Calculated properties

ZrTe5 (zirconium pentatelluride) in Cmcm
functional: rVV10
formation energy from the elements: -0.43 eV per atom

La3 Mg3 Pt2 Zn1 in P-62m
functional: OFR2
remark: doubtful: it includes the strain energy of another functional's geometry
formation energy from the elements: -0.71 eV per atom

Cu3 O2 in R-3m
functional: LDA
remark: doubtful: it includes the strain energy of another functional's geometry
formation energy from the elements: -0.52 eV per atom

Cr4 Cu3 O12 Y1 in Im-3
functional: PBEsol
formation energy from the elements: -1.80 eV per atom

Sc4ZrO in C2/c
functional: MACE-MPA-0 (machine-learned potential)
formation energy from the elements: -1.03 eV per atom

PtIr2NiGe4 in Pm
functional: PBEsol
formation energy from the elements: -0.42 eV per atom

Nb1 Se4 V1 in Pm
functional: LDA
remark: doubtful: it includes the strain energy of another functional's geometry
formation energy from the elements: -0.77 eV per atom

wurtzite zinc selenide in P63mc
functional: RPA@r2SCAN
formation energy from the elements: -0.90 eV per atom
experiment: ZnSe (α, F-43m): formation enthalpy = -157.8 kJ/mol (298.15 K, second-law evaluation, uncertainty 13, torsion-effusion vapour pressure)

Hg3Be2Se4Te in Imm2
functional: PBEsol
formation energy from the elements: -0.34 eV per atom

TlInBiH in P3m1
functional: LDA
formation energy from the elements: 0.09 eV per atom

Rh4 Sc1 Zn1 Zr2 in R-3m
functional: PBEsol
formation energy from the elements: -0.81 eV per atom

Cl5 K3 Mn1 in I4/mcm
functional: PBEsol
formation energy from the elements: -1.69 eV per atom

H4 Pt1 Sr2 in I4/mmm
functional: SevenNet-l3i5+D3(BJ) (machine-learned potential)
formation energy from the elements: -0.63 eV per atom

Ga5 Ir1 Zr1 in P4/mmm
functional: PET-OMat-S (machine-learned potential)
formation energy from the elements: -0.48 eV per atom

La1 Sb5 Y4 in I4/m
functional: r2SCAN
formation energy from the elements: -1.42 eV per atom

H6 Li3 Re1 in Fm-3m
functional: SCAN
remark: doubtful: it includes the strain energy of another functional's geometry
formation energy from the elements: -0.12 eV per atom